Computed values

Mg2YPd5 [I4/mmm], Sn substituting for Mg, 1 in 8 by SevenNet-0 (machine-learned potential) -> substitution energy E_sub 0.25 eV
Ru4NiSi5 [C2/m], (100) surface, 17.6 Å film by PBEsol -> work function 4.88 eV
RbAlS2(110) surface [#40], 7.8 Å film by HSE12+SOC -> electron affinity χ 2.36 eV
Ba2Au5Ga(100) surface [#107], 13.0 Å film by PBEsol (remark: doubtful: the cells may differ in a second way, such as a distortion that only some of them made, so their differences needn't come from the stated change) -> work function 3.90 eV